Computed values

compound; space group; method; result
EuBiVO5; P-1; r2SCAN meta-GGA; theoretical band gap with spin-orbit coupling 0.00 eV
HfPd2Zn2; C2/c; r2SCAN meta-GGA; "quadrupole coupling size (Pd) 58.5 MHz; highest NQR line (Pd) 16.3 MHz; field gradient Vzz (Zn) -1.05 ×10²¹ V/m²; field gradient's asymmetry (Zn) 0.63; quadrupole coupling size (Zn) 3.11 MHz; highest NQR line (Zn) 0.874 MHz"
HgSe; Pmmn; r²SCAN+rVV10; "colour CIELAB (L*) 67; colour CIELAB (a*) 0.00; colour CIELAB (b*) 2; colour CIELAB (C*) 2"
RbMgSn; C2/m; r2SCAN meta-GGA; "hole mass (at 21° from a) 0.32 m_e; hole mass (at 14° from [101]) 0.72 m_e; hole mass (along b) 2.0 m_e"
ordered Mg0.5Zn0.5InF3; Fm-3m; r2SCAN meta-GGA; "electrons per atom (filled shells, F 2p) 5.7; band centre from the valence band top (filled shells, F 2p) -4.64 eV"
La12AlSi5; Immm; r2SCAN meta-GGA; net magnetic moment 0.00 μB per atom
Cs3RbZn2Sn2; Pm; r2SCAN meta-GGA; "electron density of states mass 1.3 m_e; effective density of conduction states at 300 K 3.9e+19 per cm³; distance to the next conduction band 0.33 eV; hole mass 1.5 m_e; hole density of states mass 1.6 m_e; effective density of valence states at 300 K 5e+19 per cm³"
Pt12Ga3Sn; P4/mmm; r2SCAN meta-GGA; volume 15.3 Å³ per atom
CrRhPt2; I4/mmm; r2SCAN meta-GGA; net magnetic moment 0.00 μB per atom
GaTa2F11; Ibam; HSE06 hybrid DFT; theoretical band gap 4.50 eV
Pd2InSn2; Pmmn; r2SCAN meta-GGA; "reflectance (450 nm) 63 %; reflectance (550 nm) 65 %; reflectance (633 nm) 67 %; reflectance (650 nm) 66 %"
RhV2S6; C2/m; r²SCAN+rVV10; "absorption of a small sphere in water (400 to 700 nm) 11 μm²/μm³; absorption of a small sphere in water (700 to 1350 nm) 3.5 μm²/μm³"
ScRuRhIn; Pmmm; r2SCAN meta-GGA; "shear modulus 74.7 GPa; Young's modulus 195 GPa; Poisson ratio 0.31; density 9.27 g/cm³; hydrostatic bulk modulus 167 GPa; universal anisotropy index 0.14"
C16H22N2O5; P1; r²SCAN+rVV10; mean electron effective mass 4.90 electron masses
HoGa; Cmcm; r2SCAN meta-GGA; "permittivity at 633 nm (ε1) 2.5; permittivity at 633 nm (ε2) 15"
Pr21Fe8C12Bi7; Fm-3m; r2SCAN meta-GGA; "interband ε2 (0.5 eV) 34; interband ε2 (0.75 eV) 24; interband ε2 (1 eV) 23; interband ε2 (1.25 eV) 17; interband ε2 (1.5 eV) 16; interband ε2 (2 eV) 12"
MgTi2O5; Cmc21; r2SCAN meta-GGA; "elastic constant (C11) 321 GPa; elastic constant (C12) 141 GPa; elastic constant (C13) 134 GPa; elastic constant (C22) 266 GPa; elastic constant (C23) 83.6 GPa; elastic constant (C33) 300 GPa"
LaAl11; I41/amd; r2SCAN meta-GGA; "elastic constant (C11) 123 GPa; elastic constant (C12) 67.4 GPa; elastic constant (C13) 59.8 GPa; elastic constant (C33) 114 GPa; elastic constant (C44) 26.0 GPa; elastic constant (C66) 33.9 GPa"
Sc4ZnAl3; R-3m; r2SCAN meta-GGA; resistivity times mean free path along worst axis 20.7 ×10⁻¹⁶ Ω m²
Sc3Ir2Cu; P4/mmm; r2SCAN meta-GGA; "interband ε2 (3 eV) 7.9; interband ε2 (5 eV) 16"
RhCu6Zn; P-6m2; r2SCAN meta-GGA; resistivity times mean free path along worst axis 15.5 ×10⁻¹⁶ Ω m²
Zr3Au4Zn2; C2/m; r2SCAN meta-GGA; formation energy -0.57 eV per atom
NaPtAtO6; P312; r2SCAN meta-GGA; "electron mass (in the ab plane) 1.8 m_e; electron mass (along c) 0.90 m_e"
InTaO4; Pbcn; HSE06 hybrid DFT; "theoretical least direct gap 4.78 eV; theoretical band gap with spin-orbit coupling 4.76 eV; theoretical least direct gap with spin-orbit coupling 4.77 eV"
La2Ni2Al; P4/mbm; r2SCAN meta-GGA; "quadrupole coupling size (Ni) 24.4 MHz; highest NQR line (Ni) 12.4 MHz; field gradient Vzz (Al) 0.97 ×10²¹ V/m²; field gradient's asymmetry (Al) 0.00; quadrupole coupling size (Al) 3.44 MHz; highest NQR line (Al) 1.03 MHz"
PSe3Cl; P21; r²SCAN+rVV10; "electron density of states mass 0.96 m_e; effective density of conduction states at 300 K 2.4e+19 per cm³; distance to the next conduction band 0.35 eV; hole mass 1.6 m_e; hole density of states mass 4.3 m_e; effective density of valence states at 300 K 2.2e+20 per cm³"
LaMgGe; P4/nmm; r2SCAN meta-GGA; "elastic constant (C11) 122 GPa; elastic constant (C12) 29.3 GPa; elastic constant (C13) 34.4 GPa; elastic constant (C33) 100 GPa; elastic constant (C44) 39.2 GPa; elastic constant (C66) 55.2 GPa"
ordered BaAu3Ga0.5Al0.5; C2/m; r2SCAN meta-GGA; "field gradient Vzz (Ba) -1.32 ×10²¹ V/m²; field gradient's asymmetry (Ba) 0.69; quadrupole coupling size (Ba) 7.52 MHz; highest NQR line (Ba) 4.05 MHz; field gradient Vzz (Ga) -5.14 ×10²¹ V/m²; field gradient's asymmetry (Ga) 0.97"
YSc2Pt; Cmcm; r2SCAN meta-GGA; "absorption of a small sphere in water (400 to 700 nm) 22 μm²/μm³; absorption of a small sphere in water (700 to 1350 nm) 6.0 μm²/μm³"
Ba4InIr3O12; C2/m; r2SCAN meta-GGA; "mean Bader basin volume (Ba) 22.4 Å³; mean Bader basin volume (In) 10.8 Å³; mean Bader basin volume (Ir) 11.5 Å³; mean Bader basin volume (O) 12.6 Å³"
La3Cu2Sn2; Immm; r2SCAN meta-GGA; formation energy -0.60 eV per atom
Sc8IrIn3; P63mc; r2SCAN meta-GGA; states at Fermi level with spin-orbit coupling 0.22 per eV per atom